DFT results

cobalt metal, film, in (111) orientation,, thickness ≈ 8 Å, Pd substituted for the outermost Co by GGA-PBE => work function Φ 5.0 eV
ZrNiAl-type YPdAl(10-10) slab, 18.6 Å thick film by GGA-PBE => work function Φ 3.0 eV
InSn(110) slab [P4/mmm], 7.0 Å thick film by DFT-LDA => work function Φ 4.1 eV
L12 Pd<sub>3</sub>Au(111) slab [Pm-3m], 9.1 Å thick film by GGA-PBE => work function Φ 5.3 eV